{"compound": "regular Si-Si bond with added H and NH2 near the interface of SiO2 on Si(001) (model 2)", "system": "1.9 Å on the silicon side of interface no. 1", "method": "DFT-HSE06", "remark": "one site in one model; a lower structure may be missing; not checked against measurements", "binding energy (positive if bound) relative to a free H atom and a free NH2 radical (charge 0 before and after) [eV]": 4.57, "binding energy (positive if bound) relative to a free H atom and a free NH2 radical (Fermi level at the VBM of Si) [eV]": 4.57, "binding energy (positive if bound) relative to a free H atom and a free NH2 radical (Fermi level at mid-gap of Si) [eV]": 4.57, "binding energy (positive if bound) relative to a free H atom and a free NH2 radical (Fermi level at the CBM of Si) [eV]": 4.57}